crystal  case  method  remark  result
amorphous Ta2O5 with 4.7 OH per nm², carrying the product of O-H* + Ru(acac)2(CO)2 → O-Ru(acac)(CO)2* + Hacac  reaction Ru(acac)(CO)2* + H2 → RuH(CO)2* + Hacac, slab cell with a surface area of 1.27 nm²  ωB97M-V//r2SCAN+rVV10  not checked against measurements; a lower path may exist; one patch of a glass that a learned potential made; the precursor's own reaction is doubtful; the reference surface relaxed to a lower form; the slab has a lower form  ΔE‡ (from the adsorbed state) 1.68 eV; TS energy relative to separated reactants 1.58 eV
bare ruthenium(10-10)  reaction Ru(EtCp)2 → C14H17Ru* + H* (by C-H scission; Ru(EtCp)2 = bis(ethylcyclopentadienyl)ruthenium) at a full inhibitor layer of aniline (bound by aniline → C6H6N* + ½ H2; 3.3 per nm²), less one molecule per cell,, slab cell with a surface area of 0.92 nm²  optB88-vdW//r2SCAN+rVV10  not checked against measurements; crowded by its periodic images; its electronic state is in doubt; r2SCAN+rVV10's magnetism here may be an artefact  ΔE‡ (from the adsorbed state) 0.67 eV
hydroxylated (0001) surface of wurtzite ZnO with 5.6 bridging OH groups per nm²  reaction Mo(CO)6 → MoC6O6* (in which the surface's O-H bond parts), slab cell with a surface area of 1.08 nm²  rev-vdW-DF2//r2SCAN+rVV10  r2SCAN+rVV10 missed its lab check on barriers; the polar slab has an unscreened field  ΔE‡ (from the adsorbed state) 0.24 eV; TS energy relative to separated reactants -0.08 eV
amorphous WO3 with 4.1 OH per nm² (a model of tungsten's native oxide)  reaction Si(nPr)(OMe)3 → Si(nPr)(OMe)2* + OMe* (Si(nPr)(OMe)3 = trimethoxy(propyl)silane), 1.46 nm² cell  HSE06-D3(BJ)//r2SCAN+rVV10  r2SCAN+rVV10 missed its lab check on barriers; a higher saddle may lie on the way; an unconfirmed saddle; one patch of a glass that a learned potential made  ΔE‡ (from the adsorbed state) 1.03 eV; TS energy relative to separated reactants -0.19 eV
hydroxylated monoclinic HfO2(-111), with 2.3 terminal OH and 2.3 bridging OH per nm²  reaction Mo(CO)6 → MoC6O6* (in which the surface's O-H bond parts), 1.31 nm² cell  rev-vdW-DF2//r2SCAN+rVV10  r2SCAN+rVV10 missed its lab check on barriers  ΔE‡ (from the adsorbed state) 0.60 eV; TS energy relative to separated reactants -0.04 eV
clean TiN (100) facet  reaction Ru(tmm)(CO)3 → Ru(tmm)(CO)2* + CO* (Ru(tmm)(CO)3 = tricarbonyl(trimethylenemethane)ruthenium) at a full inhibitor layer of dichlorodimethylsilane (bound by SiMe2Cl2 → SiC2H6Cl* + Cl*; 1.7 per nm²), less one molecule per cell,, slab cell with a surface area of 1.78 nm²  optB88-vdW//r2SCAN+rVV10  not checked against measurements; from a constrained structure, not a true saddle; its electronic state is in doubt  ΔE‡ (from the adsorbed state) 0.99 eV
a-Al2O3 surface covered with fluorine at 7.2 atoms/nm²  reaction Hf(MeCp)2Me(OMe) → Hf(MeCp)2(OMe)* + Me* (Hf(MeCp)2Me(OMe) = methoxo(methyl)bis(methylcyclopentadienyl)hafnium), slab cell with a surface area of 2.22 nm²  rev-vdW-DF2//r2SCAN+rVV10  r2SCAN+rVV10 missed its lab check on barriers; a lower path may exist; a structure isn't fully relaxed; one patch of a glass that a learned potential made; the slab has a lower form  ΔE‡ (from the adsorbed state) 1.64 eV; TS energy relative to separated reactants -0.36 eV
bare platinum(111)  reaction MoCl5 → MoCl4* + Cl* at a full inhibitor layer of butanethiol (bound by BuSH → C4H9S* + ½ H2; 5.4 per nm²), slab cell with a surface area of 1.67 nm²  r2SCAN+rVV10  not checked against measurements; an unconfirmed saddle; includes a rearrangement of the surface; the adsorbed precursor is ionized, so this holds only at about one per cell; the inhibitors move aside, over an unknown barrier  ΔE‡ (from the adsorbed state) 2.03 eV